| Crystal | Symmetry | System | Method | Remark | Result |
|---|---|---|---|---|---|
| monoclinic HfO2 | No. 14 | complex formed by an yttrium atom occupying a hafnium lattice site and a titanium atom occupying a hafnium lattice site, in its lowest form at each charge | hybrid DFT (HSE06) | not checked against measurements | V_rel (q = -1, EF = VBM) 2.9 Å3; V_rel (q = -1, EF = CBM) 2.8 Å3; rate of change of the formation energy with equibiaxial tensile strain in (001), charge -1, Fermi level at the top of the valence band -33 meV/%; strain derivative of the defect formation energy under uniaxial tension along [100], charge state -1, Fermi level at the VBM -50 meV/% |
| 3C-SiC | No. 216 | platinum atom occupying a silicon lattice site, in its lowest form at each charge | DD-r2SCAN | not checked against measurements | V_rel (q = +1, EF = VBM) 6.0 Å3; V_rel (q = +1, EF = CBM) 5.7 Å3; minimum dE_f/dε over defect orientations for biaxial tensile strain in the (001) plane, q = +1, EF at the VBM -154 meV/%; biaxial strain coefficient of the defect formation energy ((001) plane, tensile positive), highest value over all orientations, charge state +1, Fermi energy at the valence-band edge -45 meV/%; rate of change of the formation energy with uniaxial-stress tensile strain along [110], q = +1, Fermi energy at the valence band edge, lowest value over orientations -82 meV/%; upper limit over orientations of the formation energy vs. tensile strain slope, uniaxial stress along [110], charge +1, Fermi energy at the valence band edge -24 meV/% |
| cubic Sc2O3 | - | sulfur in an interstitial position, in the lowest form on its migration path | DFT (r2SCAN) | a rival form or path lies close; not checked against measurements | V_rel (q = +2, EF = VBM) 15.8 Å3; V_rel (q = +2, EF = CBM) 18.4 Å3 |
| Ru2Al3 | No. 139 | V_Al–Br complex, the lowest of the inequivalent Al sites, Br next to 5 Ru and 5 Al | DFT (r2SCAN) | rough, from a coarse k-mesh | defect relaxation volume 5.7 Å3 |